{"compound": "Al8PAs5Sb2", "space_group": "Pm", "system": "neutral Sb-on-As antisite (site 4 of 5), 48-atom cell, from the pure elements", "method": "LAK", "remark": "doubtful: it includes the strain energy of another functional's geometry", "ΔE_f [eV]": 1.0}
{"compound": "Ti3VSi2Ge2", "space_group": "Pmmm", "system": "neutral Ge vacancy, 32-atom cell, from the pure elements", "method": "HSE06 hybrid DFT", "remark": "doubtful: it includes the strain energy of another functional's geometry", "ΔE_f [eV]": 2.3}
{"compound": "Ti2InGa", "space_group": "P4/mmm, tetragonal", "system": "neutral O at an interstitial site, relative to the pure elements, supercell of 32 atoms", "method": "MACE-MPA-0 (machine-learned potential)", "ΔE_f [eV]": -3.7}
{"compound": "GaAl7N4P4", "space_group": "Cm, monoclinic", "system": "neutral missing P atom (site 4 of 4), relative to the pure elements, supercell of 48 atoms", "method": "TM", "remark": "doubtful: it includes the strain energy of another functional's geometry", "ΔE_f [eV]": 1.7}
{"compound": "LuPO4", "space_group": "I41/a", "system": "neutral Lu vacancy, 24-atom cell, from the pure elements", "method": "SevenNet-0 (machine-learned potential)", "ΔE_f [eV]": 13.8}
{"compound": "ScMnFe4", "space_group": "F-43m, cubic", "system": "neutral Fe on the Mn site, relative to the pure elements, supercell of 24 atoms", "method": "r2SCAN+rVV10", "ΔE_f [eV]": 0.0}
{"compound": "SrCr2As2", "space_group": "I4/mmm, tetragonal", "system": "neutral missing Cr atom, relative to the pure elements, supercell of 25 atoms", "method": "GGA-PBEsol", "remark": "not the ground state", "ΔE_f [eV]": 0.2}
{"compound": "ScPd5Te", "space_group": "P4/mmm, tetragonal", "system": "neutral missing Sc atom, relative to the pure elements, supercell of 28 atoms", "method": "optB88-vdW", "remark": "doubtful: it includes the strain energy of another functional's geometry", "ΔE_f [eV]": 4.2}
{"compound": "β-TeI", "system": "neutral missing Te atom (3-fold site), supercell size: 24 atoms, chemical potential limit: I-rich", "method": "r2SCAN+D4+SOC", "remark": "doubtful: it includes the strain energy of another functional's geometry", "ΔE_f [eV]": -0.1}
{"compound": "CdZn7S7Se", "space_group": "Pm", "system": "neutral S vacancy (site 1 of 7), 32-atom cell, from the pure elements", "method": "GGA-PBEsol", "ΔE_f [eV]": 3.8}
{"compound": "La2Pd4As3P", "space_group": "P-4m2, tetragonal", "system": "neutral missing Pd atom (site 2 of 3), relative to the pure elements, supercell of 40 atoms", "method": "OFR2", "remark": "doubtful: it includes the strain energy of another functional's geometry", "ΔE_f [eV]": 1.1}
{"compound": "NbTi2Si2C5", "space_group": "P3m1, trigonal", "system": "neutral C on the Si site (site 1 of 2), relative to the pure elements, supercell of 30 atoms", "method": "SevenNet-0 (machine-learned potential)", "ΔE_f [eV]": 3.8}